formula; case; theory; remark; quadrupole coupling C_Q of ¹⁷O [MHz]
low-density non-crystalline InGaZnO4 (mass density 5.53 g/cm³); O atom (bonded to 1 In and 2 Ga at 1.84 to 2.11 Å), defect-free quenched configuration #8; HSE06 on r2SCAN geometries; "such values missed their lab check; a learned potential made the glass"; 5.56